With PBEsol, we obtain for antifluorite Na2Se (external pressure of 2 GPa) a shear modulus (Hill average) of 16.04 GPa, a Young's modulus (Hill average) of 41.58 GPa, an elastic constant C11 of 54.91 GPa, an elastic constant C12 of 23.51 GPa and an elastic constant C44 of 16.27 GPa.